TaWCo6 (I4mm) was studied in DFT-PBEsol, where its N(E) within ~0.2 eV of E<sub>F</sub> equals 1.092 states/eV per atom.
Within r2SCAN-L, tetragonal Nb-Pd compound NbPd (P4/mmm) is found to have a N(E) within ~0.2 eV of E<sub>F</sub> of 0.807 states/eV per atom and an average Fermi velocity of 5.013 10⁵ m/s.
Within DFT-HSE06, Ti4RuAu (P4/mmm) is found to have a N(E) within ~0.2 eV of E<sub>F</sub> of 0.379 states/eV per atom.
cubic Pt-Cu-Zn compound Pt<sub>2</sub>CuZn (Fm-3m) was studied in DFT-HSE06, where its N(E) within ~0.2 eV of E<sub>F</sub> equals 0.119 states/eV per atom.
hexagonal Nb-In compound Nb<sub>3</sub>In (P6<sub>3</sub>/mmc) was studied in MS1, where its N(E) within ~0.2 eV of E<sub>F</sub> equals 1.200 states/eV per atom.
Within DFT-r2SCAN, tetragonal AuCu<sub>2</sub>GaS<sub>4</sub> (gold copper gallium sulfide) (I-42m) (-2% biaxial strain in the (001) plane) is found to have a N(E) within ~0.2 eV of E<sub>F</sub> of 0.643 states/eV per atom, a strain energy E<sub>s</sub> of 3.081 meV per atom and an average in-plane normal stress (+ tensile, − compressive) of -1.339 GPa.
Within DFT-PBEsol, orthorhombic Ti-V-Ga compound TiV<sub>2</sub>Ga<sub>3</sub> (Cmmm) is found to have a N(E) within ~0.2 eV of E<sub>F</sub> of 0.521 states/eV per atom, an isotropic shear modulus μ (Hill approximation) of 77.77 GPa, an E<sub>Hill</sub> of 199.2 GPa, a Poisson's ratio (Voigt–Reuss–Hill average) of 0.281, a speed of sound (longitudinal, polycrystalline) of 5.993 km s⁻¹ and an isotropic aggregate V<sub>S</sub> of 3.310 km s⁻¹.
Within DFT-r2SCAN, Sn3Si6C (Imm2) (+0.5% biaxial strain in the (001) plane) (remark: doubtful: the k-mesh, or the interpolation on it, may be too coarse) is found to have a N(E) within ~0.2 eV of E<sub>F</sub> of 0.127 states/eV per atom.
Within rVV10, IrGe (C2/m) is found to have a N(E) within ~0.2 eV of E<sub>F</sub> of 0.365 states/eV per atom.
rhombohedral Pd<sub>2</sub>Se<sub>3</sub> (palladium selenide) (R-3m) was studied in rVV10, where its N(E) within ~0.2 eV of E<sub>F</sub> equals 0.578 states/eV per atom.
trigonal ordered Hf<sub>0.5</sub>Zr<sub>1.5</sub>PbAs (P3m1) (on the lattice of HfZr3Sb2As2) was studied in DFT-r2SCAN, where its N(E) within ~0.2 eV of E<sub>F</sub> equals 0.780 states/eV per atom, its isotropic shear modulus μ (Hill approximation) equals 34.24 GPa, its E<sub>Hill</sub> equals 93.67 GPa, its elastic stiffness coefficient c<sub>11</sub> equals 126.2 GPa, its elastic stiffness coefficient c<sub>12</sub> equals 104.8 GPa and its elastic stiffness coefficient c<sub>13</sub> equals 114.3 GPa.
rhombohedral C<sub>2</sub>CoO<sub>6</sub>Pb (R-3m) was studied in DFT-PBEsol, where its N(E) within ~0.2 eV of E<sub>F</sub> equals 0.477 states/eV per atom, its spin polarisation near the Fermi level equals -100 % and its maximum site-projected spin moment equals 2.481 μB.
Within PBEsol+SOC, ZrV2N (P4/nmm) is found to have a N(E) within ~0.2 eV of E<sub>F</sub> of 0.808 states/eV per atom.
tetragonal Mn-Pt-Pd-Ni compound Mn<sub>2</sub>PtPdNi<sub>2</sub> (P4/mmm) (at 4 GPa) was studied in LDA (VWN), where its N(E) within ~0.2 eV of E<sub>F</sub> equals 1.260 states/eV per atom, its spin polarisation near the Fermi level equals -3.79 % and its maximum site-projected spin moment equals 3.322 μB.
Within MS-B86bl, Cd5Cu (Cmmm) (at 8 GPa) is found to have a N(E) within ~0.2 eV of E<sub>F</sub> of 0.318 states/eV per atom.
Within DFT-r2SCAN, marcasite iridium dinitride is found to have a N(E) within ~0.2 eV of E<sub>F</sub> of 0.359 states/eV per atom.
Within MS-B86bl, Sc2Ti6N (Fm-3m) (+1.5% uniaxial strain along [001]) is found to have a N(E) within ~0.2 eV of E<sub>F</sub> of 1.254 states/eV per atom.
Mg3Pd2Zn (Cmmm) (on the lattice of Mg3Au2Zn) was studied in TM, where its N(E) within ~0.2 eV of E<sub>F</sub> equals 0.331 states/eV per atom.
Within DFT-HSE06, bcc molybdenum (+2.4% uniaxial strain along [001], other dimensions held) is found to have a N(E) within ~0.2 eV of E<sub>F</sub> of 0.431 states/eV per atom and an average Fermi velocity of 9.870 10⁵ m/s.
Within DFT-r2SCAN, orthorhombic tantalum monocarbide (Cmcm) is found to have a N(E) within ~0.2 eV of E<sub>F</sub> of 0.254 states/eV per atom and an average Fermi velocity of 7.625 10⁵ m/s.
trigonal MoSe<sub>3</sub>Te<sub>3</sub>W<sub>2</sub> (P3m1) (at 4 GPa) was studied in r2SCAN-L, where its N(E) within ~0.2 eV of E<sub>F</sub> equals 0.355 states/eV per atom.
Within DFT-r2SCAN, cubic titanium (Pm-3n) is found to have a N(E) within ~0.2 eV of E<sub>F</sub> of 1.442 states/eV per atom, a spin polarisation near the Fermi level of -31.74 %, an isotropic shear modulus μ (Hill approximation) of 10.84 GPa, an E<sub>Hill</sub> of 31.37 GPa, an elastic stiffness coefficient c<sub>11</sub> of 131.5 GPa and an elastic stiffness coefficient c<sub>12</sub> of 83.71 GPa. In the lab, Ti (P63/mmc) shows a shear modulus of 45 GPa and a Young's modulus of 110 GPa (annealed).
Within DFT-PBEsol, CaCu2Sn2 (P4/nmm) is found to have a N(E) within ~0.2 eV of E<sub>F</sub> of 0.401 states/eV per atom and a relative energy vs. the C2/m polymorph of 33.40 meV per atom.
monoclinic Se<sub>2</sub>SnTe<sub>2</sub>V (P2/m) was studied in r2SCAN+D3(BJ) (remark: not the ground state; doubtful: it relaxed to a cell whose proportions differ from the given one's by over 8%), where its N(E) within ~0.2 eV of E<sub>F</sub> equals 0.497 states/eV per atom, its spin polarisation near the Fermi level equals 43.28 %, its isotropic shear modulus μ (Hill approximation) equals 12.97 GPa, its E<sub>Hill</sub> equals 33.63 GPa, its maximum site-projected spin moment equals 1.717 μB and its Poisson's ratio (Voigt–Reuss–Hill average) equals 0.296.